DFT results

compound & system & theory & remark & result \\
\hline
SiH3 on an unpassivated Si(100) wafer surface, p(2×2) with buckled dimers & molecular adsorption, coverage 0.85 nm⁻² & r²SCAN+rVV10 & at best metastable, as a reacted form is lower in r2SCAN+rVV10 & E_vac(after adsorption) − E_vac(before adsorption) -0.13 eV; absolute Hirshfeld spin moment of the adsorbate 0.00 μ_B \\
Si2H6 adsorbed on Si0.5Ge0.5(100)-(2×1), with one Cl on each dimer atom & coverage 0.82 per nm², intact & r²SCAN+rVV10 & one random arrangement of the alloy; at best metastable, as a reacted form is lower in r2SCAN+rVV10 & E_vac(after adsorption) − E_vac(before adsorption) 0.04 eV \\
Si2H6 on an a-SiO2 surface with an OH density of 4.1 nm⁻² & molecular adsorption, coverage 0.69 nm⁻² & r²SCAN+rVV10 & one small patch, and a learned potential made the glass; the surface is metastable, as it has a lower form & E_vac(after adsorption) − E_vac(before adsorption) -0.01 eV \\
C2H2 adsorbed on hydroxylated m-HfO2(-111), 2.3 terminal + 2.3 bridging OH nm⁻² & molecular adsorption, coverage 0.76 nm⁻² & r²SCAN+rVV10 & a bond of the surface opens & E_vac(after adsorption) − E_vac(before adsorption) 0.03 eV \\